Computed values

| formula | symmetry | case | functional | remark | substitutional energy [eV] |
|---|---|---|---|---|---|
| tetragonal SrTiO3 | I4/mcm | K substituting for Sr, 1 in 8 | PBEsol | - | 4.45 |
| Ge3N4 | No. 141 | Mn_Ge (6-fold site), 1-in-12 replacement | HSE06 | doubtful: it includes the strain energy of another functional's geometry | -0.37 |
| GaHg2CuTe4 | No. 82 | Mg_Cu, 1-in-5 replacement | r2SCAN | doubtful | -1.12 |
| Al4Co2TaTi | No. 99 | Hf_Ta, 1-in-4 replacement | r2SCAN+rVV10 | - | -0.32 |
| In2GaP3 | Pmn21 | Ge substituting for Ga, 1 in 4 | HSE06 | doubtful: it includes the strain energy of another functional's geometry | 1.78 |
| Ti2Si3 | Fmmm | Sc substituting for Ti (11-fold site), 1 in 12 | LDA | doubtful: it includes the strain energy of another functional's geometry | -0.27 |
| B20 CoSi | No. 198 | Nb_Si, 1-in-16 replacement | TM | doubtful: it includes the strain energy of another functional's geometry | 2.01 |
| Pd20Te7 | No. 148 | Pt_Pd (site 3 of 4), 1-in-20 replacement | HSE06 | - | 0.60 |